Calculated properties

Ba2TeSe3 (space group Immm, orthorhombic), p-type carriers
functional: HSE06 + spin-orbit coupling
S at carrier concentration 1e+19 cm⁻³ and T = 600 K: -3 μV K⁻¹

Li2La2Si3 (space group Cmcm), electrons
functional: r²SCAN + spin-orbit coupling
remark: The undoped crystal's own electrons and holes change the coefficient by 10 μV/K or more up to 10²⁰ per cm³ at 300 K, up to 10²¹ at 600 K and up to 10²¹ at 900 K, and the second set's often at heavier doping and lower temperature too. Those values hang on the overlap, and on giving electrons and holes the same relaxation time. r2SCAN can close a real gap
S at carrier concentration 1e+18 cm⁻³ and T = 600 K: -15 μV K⁻¹

Ba3SrBi2O9 (space group P-3m1), holes
functional: HSE06 + spin-orbit coupling
S at carrier concentration 1e+18 cm⁻³ and T = 600 K: 832 μV K⁻¹
S at carrier concentration 1e+19 cm⁻³ and T = 600 K: 633 μV K⁻¹
S at carrier concentration 1e+20 cm⁻³ and T = 600 K: 435 μV K⁻¹
S at carrier concentration 1e+21 cm⁻³ and T = 600 K: 240 μV K⁻¹

Zr2InC MAX phase (space group P63/mmc), electrons
functional: HSE06 + spin-orbit coupling
S at carrier concentration 1e+21 cm⁻³ and T = 600 K: 3 μV K⁻¹